First-principles data

AgCuCl2 in P3m1 | GGA-PBE (remark: without LO-TO splitting) | highest optical phonon frequency at Γ 237 cm-1
orthorhombic Ca2GaPb in Amm2 | PET-OMAD-S (machine-learned potential) (remark: without LO-TO splitting) | highest optical phonon frequency at Γ 178 cm-1
β-GeBr4, (001) plane strained biaxially by +3% | CHGNet 0.3.0+D3(BJ) (machine-learned potential) | strain-induced change in total energy 1.796 meV atom⁻¹ | average of the two in-plane principal stresses (tension taken as positive) 0.261 GPa
orthorhombic SnSiO4 in Cmmm, strained +5.4% in shear between [100] and [001] | CHGNet 0.3.0 (machine-learned potential) | strain-induced change in total energy 12.71 meV atom⁻¹ | shear stress component 7.665 GPa
WO2, 2D sheet | DFT-LDA | valence band maximum below the vacuum level 6.55 eV
tetragonal Ni2MnFe in P4/mmm | PET-OMat-S (machine-learned potential) | ΔH_f -0.03 eV atom⁻¹
tetragonal SnSi4Ge5 in I-4m2 | PET-OMAD-S (machine-learned potential) | Voigt–Reuss–Hill shear modulus 37.11 GPa | polycrystalline Young's modulus (Hill) 94.44 GPa | C11 127.2 GPa | C12 30.24 GPa | C13 50.45 GPa | C33 105.4 GPa
RbKH4N2 in Pm, +0.75% uniaxial strain along [100] | r²SCAN | strain-induced change in total energy 0.019 meV atom⁻¹ | σ (uniaxial, tension positive) 0.198 GPa